Q: What does ωB97X-D3(BJ) give for the vapor-phase ligand metathesis of RhCl(PF₃)₂ with SiH(CH₃)₃ giving RhH(PF₃)₂ and SiCl(CH₃)₃?
A: The new Rh–H bond length in the first product is 1.63 angstrom, the Mayer bond order between the newly bonded Rh and H atoms in the first product is 0.71, the Hirshfeld atomic charge of rhodium in product 1 is 0.07 e, the interatomic distance R(Si-Cl) of the newly created bond in the second product is 2.08 angstrom, the MBO of the newly formed Si–Cl bond in product 2 is 1.09 and the q_Hirshfeld(Si) in product 2 is 0.39 e.